Simulation summary

According to RPBE//rev-vdW-DF2, an adlayer of C2H5 on Al/Rh-terminated RhAl(110) (1.01 nm² cell) (remark: not checked against measurements; at best metastable in rev-vdW-DF2; a forced packing, past saturation) has an average formation energy per adsorbate with respect to CH₄ and H₂ gases, 11.9 adsorbates/nm² of 4.34 eV. At the rev-vdW-DF2 level, an adlayer of hfac on Ru(0001) (1.59 nm² cell, hfac: hexafluoroacetylacetonate) (remark: not checked against measurements; a forced packing, past saturation) shows a ⟨ΔEf⟩ per adsorbate at 3.8 nm⁻² vs. H₂O(g), CH₄(g), HF(g), H₂(g) of 9.26 eV and a ⟨ΔEf⟩ per adsorbate at 4.4 nm⁻² vs. H₂O(g), CH₄(g), HF(g), H₂(g) of 9.84 eV. At the r²SCAN+rVV10//rev-vdW-DF2 level, an adlayer of acac on Ni/Si-terminated NiSi(010) (axes b < a < c) (1.16 nm² cell, acac: acetylacetonate) (remark: not checked against measurements; at best metastable in rev-vdW-DF2; a forced packing, past saturation) shows an E_f/adsorbate (mean) at 5.2 per nm², gas references CH₄, H₂O and H₂ of 5.74 eV. At the RPBE//rev-vdW-DF2 level, Si-terminated IrSi(011) bearing a SiCl adlayer (axes b < a < c) (cell cross-section 1.57 nm^2) (remark: not checked against measurements) shows an E_f/adsorbate (mean) at 7.6 per nm², gas references SiH₄, HCl and H₂ of -1.05 eV and an E_f/adsorbate (mean) at 10.2 per nm², gas references SiH₄, HCl and H₂ of -0.72 eV. According to r²SCAN+rVV10//rev-vdW-DF2, an adlayer of atomic Cl on Al-terminated Al3Ta(110) (1.4 nm² cell) (remark: not checked against measurements; the surface itself rearranges) has a ΔEf per adsorbate at 7.2 nm^-2 vs. Cl₂(g), mean of -2.39 eV, a ΔEf per adsorbate at 8.6 nm^-2 vs. Cl₂(g), mean of -2.36 eV and a ΔEf per adsorbate at 10.0 nm^-2 vs. Cl₂(g), mean of -2.29 eV. According to RPBE//rev-vdW-DF2, CHC on Mo(111) (cell cross-section 1.2 nm^2) (remark: the surface itself rearranges) has an average formation energy per adsorbate with respect to CH₄ and H₂ gases, 13.3 adsorbates/nm² of 3.62 eV. At the optB88-vdW//rev-vdW-DF2 level, O adlayer on the Si-terminated Mo₃Si(110) surface (cell cross-section 1.35 nm^2) (remark: not checked against measurements; the surface itself rearranges) shows a ΔEf per adsorbate at 11.8 nm^-2 vs. O₂(g), mean of -3.35 eV, a ΔEf per adsorbate at 14.8 nm^-2 vs. O₂(g), mean of -3.27 eV, a ΔEf per adsorbate at 16.3 nm^-2 vs. O₂(g), mean of -3.20 eV and a ΔEf per adsorbate at 20.7 nm^-2 vs. O₂(g), mean of -2.99 eV. At the r²SCAN+rVV10//rev-vdW-DF2 level, an adlayer of SiCl on Si-terminated HfSi(210) (axes b < c < a) (1.07 nm² cell) (remark: not checked against measurements; at best metastable in rev-vdW-DF2; lies above a mixture of thinner and denser layers in rev-vdW-DF2) shows an E_f/adsorbate (mean) at 7.5 per nm², gas references SiH₄, HCl and H₂ of -1.18 eV. At the r²SCAN+rVV10//rev-vdW-DF2 level, CH adlayer on the Si-terminated CoSi₂ (111) facet (cell cross-section 1.12 nm^2) (remark: not checked against measurements; the surface itself rearranges; lies above a mixture of thinner and denser layers in rev-vdW-DF2) shows an average formation energy per adsorbate with respect to CH₄ and H₂ gases, 3.6 adsorbates/nm² of 1.73 eV and an average formation energy per adsorbate with respect to CH₄ and H₂ gases, 5.4 adsorbates/nm² of 1.67 eV. According to rev-vdW-DF2, an adlayer of atomic O on N-terminated ε-TaN(10-11) (1.12 nm² cell) (remark: not checked against measurements; the surface itself rearranges; at best metastable in rev-vdW-DF2; may be far too high, as forms that rebuild the surface were set aside) has a ΔEf per adsorbate at 21.4 nm^-2 vs. O₂(g), mean of -2.35 eV. At the rev-vdW-DF2 level, NH adlayer on the Si-terminated Mo₅Si₃ (110) facet (cell cross-section 1.01 nm^2) (remark: not checked against measurements; the surface itself rearranges; at best metastable in rev-vdW-DF2; lies above a mixture of thinner and denser layers in rev-vdW-DF2) shows an average formation energy per adsorbate with respect to NH₃ and H₂ gases, 17.9 adsorbates/nm² of 0.03 eV. At the optB88-vdW//rev-vdW-DF2 level, an adlayer of TaCp on Si-terminated TaSi2(10-12) (2.04 nm² cell) (remark: not checked against measurements; a forced packing, past saturation) shows an E_f per adsorbate at 3.9 nm⁻² (average, referenced to Ta(s), CH₄(g) and H₂(g)) of 4.50 eV. According to r²SCAN+rVV10//rev-vdW-DF2, Si-terminated hexagonal MoSi₂(101̄1) covered with atomic nitrogen (cell cross-section 1.07 nm^2) (remark: not checked against measurements; the surface itself rearranges; lies above a mixture of thinner and denser layers in rev-vdW-DF2) has a ΔEf per adsorbate at 5.6 nm^-2 vs. N₂(g), mean of -0.81 eV, a ΔEf per adsorbate at 7.5 nm^-2 vs. N₂(g), mean of -0.88 eV, a ΔEf per adsorbate at 9.4 nm^-2 vs. N₂(g), mean of -1.04 eV, a ΔEf per adsorbate at 11.2 nm^-2 vs. N₂(g), mean of -1.09 eV and a ΔEf per adsorbate at 13.1 nm^-2 vs. N₂(g), mean of -1.14 eV. According to optB88-vdW//rev-vdW-DF2, SiH on Ir(111) (cell cross-section 1.03 nm^2) (remark: lies above a mixture of thinner and denser layers in rev-vdW-DF2) has an average formation energy per adsorbate with respect to SiH₄ and H₂ gases, 11.6 adsorbates/nm² of -1.23 eV and an average formation energy per adsorbate with respect to SiH₄ and H₂ gases, 13.6 adsorbates/nm² of -0.89 eV. At the r²SCAN+rVV10//rev-vdW-DF2 level, CH₂CHCH₂ on Pt(111) (cell cross-section 1.29 nm^2) (remark: a forced packing, past saturation) shows an average formation energy per adsorbate with respect to CH₄ and H₂ gases, 7.0 adsorbates/nm² of 3.25 eV. According to RPBE//rev-vdW-DF2, an adlayer of CH3CH(CH3)O on Si/Ti-terminated C54-TiSi2(131) (axes a < b < c) (1.11 nm² cell) (remark: not checked against measurements; the surface itself rearranges; at best metastable in rev-vdW-DF2; a forced packing, past saturation; may be far too high, as forms that rebuild the surface were set aside) has an E_f/adsorbate (mean) at 7.2 per nm², gas references CH₄, H₂O and H₂ of 4.00 eV. According to optB88-vdW//rev-vdW-DF2, OH adlayer on the Al-terminated Al₃Ti (110) facet (cell cross-section 1.4 nm^2) (remark: not checked against measurements; the surface itself rearranges; at best metastable in rev-vdW-DF2; may be far too high, as forms that rebuild the surface were set aside) has an average formation energy per adsorbate with respect to H₂O and H₂ gases, 17.1 adsorbates/nm² of -1.41 eV. According to optB88-vdW//rev-vdW-DF2, N(CH₃)₂ adlayer on the Si-terminated NiSi₂ (111) facet (cell cross-section 1.15 nm^2) (remark: not checked against measurements) has an E_f/adsorbate (mean) at 6.1 per nm², gas references CH₄, NH₃ and H₂ of 1.55 eV. At the optB88-vdW//rev-vdW-DF2 level, an adlayer of atomic Cl on Ni-terminated δ-Ni₂Si(100) (axes b < a < c) (cell cross-section 1.05 nm^2) (remark: not checked against measurements; the surface itself rearranges; a forced packing, past saturation) shows a ΔEf per adsorbate at 13.4 nm^-2 vs. Cl₂(g), mean of -0.97 eV. At the rev-vdW-DF2 level, an adlayer of SiF on W(110) (1.14 nm² cell) shows an E_f/adsorbate (mean) at 0.9 per nm², gas references HF, SiH₄ and H₂ of -2.79 eV, an E_f/adsorbate (mean) at 2.6 per nm², gas references HF, SiH₄ and H₂ of -2.84 eV, an E_f/adsorbate (mean) at 5.3 per nm², gas references HF, SiH₄ and H₂ of -2.80 eV, an E_f/adsorbate (mean) at 7.9 per nm², gas references HF, SiH₄ and H₂ of -2.72 eV, an E_f/adsorbate (mean) at 8.8 per nm², gas references HF, SiH₄ and H₂ of -2.66 eV and an E_f/adsorbate (mean) at 10.5 per nm², gas references HF, SiH₄ and H₂ of -2.56 eV. According to rev-vdW-DF2, SiCl on Rh(111) (cell cross-section 1.01 nm^2) has an E_f/adsorbate (mean) at 7.9 per nm², gas references SiH₄, HCl and H₂ of -2.87 eV, an E_f/adsorbate (mean) at 8.9 per nm², gas references SiH₄, HCl and H₂ of -2.71 eV and an E_f/adsorbate (mean) at 9.9 per nm², gas references SiH₄, HCl and H₂ of -2.45 eV. At the RPBE//rev-vdW-DF2 level, OH adlayer on the Si-terminated NbSi₂ (101̄2) facet (cell cross-section 1.53 nm^2) (remark: not checked against measurements; lies above a mixture of thinner and denser layers in rev-vdW-DF2) shows an average formation energy per adsorbate with respect to H₂O and H₂ gases, 5.9 adsorbates/nm² of -0.70 eV. According to r²SCAN+rVV10//rev-vdW-DF2, an adlayer of atomic Zr on Si-terminated ZrSi2(021) (axes c < a < b) (0.92 nm² cell) (remark: not checked against measurements; may be too high, as it was run without spin) has a mean energy of formation per adsorbate from Zr(s) at 1.1 per nm² of -0.54 eV. At the RPBE//rev-vdW-DF2 level, NH/Ti₅Si₃(0001), Si/Ti-terminated surface (cell cross-section 1.44 nm^2) (remark: not checked against measurements; its magnetic state may differ from rev-vdW-DF2's) shows an average formation energy per adsorbate with respect to NH₃ and H₂ gases, 2.1 adsorbates/nm² of -1.30 eV, an average formation energy per adsorbate with respect to NH₃ and H₂ gases, 4.2 adsorbates/nm² of -0.76 eV, an average formation energy per adsorbate with respect to NH₃ and H₂ gases, 6.3 adsorbates/nm² of -0.50 eV, an average formation energy per adsorbate with respect to NH₃ and H₂ gases, 8.3 adsorbates/nm² of -0.37 eV and an average formation energy per adsorbate with respect to NH₃ and H₂ gases, 10.4 adsorbates/nm² of -0.19 eV. According to RPBE//rev-vdW-DF2, an adlayer of atomic N on Mo/N-terminated β-Mo2N(001) (cell cross-section 1.08 nm^2) (remark: not checked against measurements; the surface itself rearranges) has a ΔEf per adsorbate at 9.3 nm^-2 vs. N₂(g), mean of -0.55 eV. At the rev-vdW-DF2 level, acac adlayer/NiAl(110) (Al/Ni termination) (1.64 nm² cell, acac: acetylacetonate) (remark: not checked against measurements) shows an E_f/adsorbate (mean) at 0.6 per nm², gas references CH₄, H₂O and H₂ of 4.01 eV, an E_f/adsorbate (mean) at 1.2 per nm², gas references CH₄, H₂O and H₂ of 3.98 eV, an E_f/adsorbate (mean) at 1.8 per nm², gas references CH₄, H₂O and H₂ of 3.96 eV, an E_f/adsorbate (mean) at 2.4 per nm², gas references CH₄, H₂O and H₂ of 3.96 eV, an E_f/adsorbate (mean) at 3.0 per nm², gas references CH₄, H₂O and H₂ of 4.06 eV and an E_f/adsorbate (mean) at 3.7 per nm², gas references CH₄, H₂O and H₂ of 4.36 eV. According to optB88-vdW//rev-vdW-DF2, an adlayer of atomic P on Al-terminated RuAl(100) (1.07 nm² cell) (remark: not checked against measurements) has an average formation energy per adsorbate with respect to PH₃ and H₂ gases, 16.7 adsorbates/nm² of -0.29 eV and an average formation energy per adsorbate with respect to PH₃ and H₂ gases, 22.3 adsorbates/nm² of 0.17 eV. According to RPBE//rev-vdW-DF2, an adlayer of CH3C on Si-terminated PtSi(011) (axes b < a < c) (1.58 nm² cell) (remark: not checked against measurements; the surface itself rearranges; at best metastable in rev-vdW-DF2; lies above a mixture of thinner and denser layers in rev-vdW-DF2; may be far too high, as forms that rebuild the surface were set aside) has an average formation energy per adsorbate with respect to CH₄ and H₂ gases, 6.3 adsorbates/nm² of 3.18 eV. At the RPBE//rev-vdW-DF2 level, OH on Ni(111) (cell cross-section 0.85 nm^2) (remark: not checked against measurements; the surface itself rearranges) shows an average formation energy per adsorbate with respect to H₂O and H₂ gases, 11.8 adsorbates/nm² of 0.44 eV. At the RPBE//rev-vdW-DF2 level, an adlayer of OH on Al-terminated θ-CuAl2(001) (1.46 nm² cell) (remark: not checked against measurements; the surface itself rearranges) shows an average formation energy per adsorbate with respect to H₂O and H₂ gases, 10.9 adsorbates/nm² of -1.16 eV. According to RPBE//rev-vdW-DF2, an adlayer of Cp on Co/Si-terminated CoSi(100) (1.56 nm² cell) (remark: not checked against measurements; lies above a mixture of thinner and denser layers in rev-vdW-DF2) has an average formation energy per adsorbate with respect to CH₄ and H₂ gases, 3.2 adsorbates/nm² of 6.87 eV. At the optB88-vdW//rev-vdW-DF2 level, CH₃CH(CH₂)CH₃/IrAl(110), Al/Ir-terminated surface (cell cross-section 1.02 nm^2) (remark: not checked against measurements; the surface itself rearranges; a forced packing, past saturation) shows an average formation energy per adsorbate with respect to CH₄ and H₂ gases, 6.8 adsorbates/nm² of 3.46 eV.